Simulation summary

## TiMoN<sub>2</sub> in No. 44
DFT-r2SCAN results
longest Ti bond length in the first coordination shell: 2.172 Å